Computed values

With r2SCAN, we obtain for Pb substituting for Si (next to 4 Hf and 4 Si) in C49 HfSi2 (Cmcm) (12.5% Pb) (remark: doubtful: the k-mesh, or the interpolation on it, may be too coarse) an average DOS within approximately ±0.4 eV of the Fermi level of 0.276 states/eV per atom.
Calculations on MgHfTiO₅ (Cmc2₁, orthorhombic) with r2SCAN (remark: doubtful) yield an effective mass of electrons of 2.65 m₀.